Calculated properties

formula & case & theory & d(C–I) of the breaking bond [Å] & Mayer bond order for the C-I bond being cleaved & length of the developing iridium–carbon bond [Å] & forming-bond Ir-C Mayer BO & length of the developing iridium–iodine bond [Å] & forming-bond Ir-I Mayer BO \\
\hline
transition state for the oxidative addition reaction IrCl(CO)$_3$ + CH$_3$CH$_2$I → Ir(C$_2$H$_5$)ClI(CO)$_3$ in the gas phase & singlet PES & ωB97X-D3(BJ) & 2.63 & 0.61 & 2.72 & 0.26 & 2.76 & 0.46 \\